Simulation summary

| Formula | Case | Functional | Remark | Result |
|---|---|---|---|---|
| clean TiN(100) with adsorbed ZrCl4 | molecular adsorption, coverage 0.86 nm⁻² | rev-vdW-DF2 | - | shortest adsorbate–surface Zr–N distance 2.07 Å |
| ZrCl4 adsorbed on Si(100)-(2×1), with one NH2 and one H on each dimer, and every NH2 on the same side of the row | coverage 0.85 per nm², intact | r²SCAN+rVV10 | - | shortest adsorbate–surface Zr–N distance 2.44 Å; largest change in Zr-Cl bond length on adsorption 0.114 Å |
| ZrCp(NMe2)3 adsorbed on bare cubic TaN(100), distorted | molecular adsorption, coverage 0.65 nm⁻² | rev-vdW-DF2 | the thin slab distorts; the surface is metastable, as it has a lower form | shortest adsorbate–surface Zr–N distance 2.13 Å |
| ZrCl4 adsorbed on GaN(0001) with NH2 on 3/4 of the top Ga atoms and NH3 on the remaining 1/4 | molecular adsorption, coverage 0.95 nm⁻² | r²SCAN+rVV10 | the slab has an unscreened polarization field | shortest adsorbate–surface Zr–N distance 2.32 Å; length of the shortest N-H···Cl H-bond, measured from the surface H atom to the acceptor 2.21 Å; largest change in Zr-Cl bond length on adsorption 0.202 Å |